When the Zr–Cu complex (Zr_Hf–Cu_i) in m-HfO2 (charge 0, spin 1/2, about C1 symmetry, nucleus: O with 1 Cu at 1.95 Å and 3 Hf at 2.11 to 2.17 Å, 4.03 Å from the atom with the most spin) is calculated with r2SCAN on HSE06 geometries (remark: this charge is never the stable one; in a test radical the isotropic part was over 25% off the all-electron value), the isotropic ¹⁷O hyperfine constant A_iso is -29.2 MHz and the axial component of the ¹⁷O hyperfine tensor, (A∥ − A_iso)/2 is -9.90 MHz.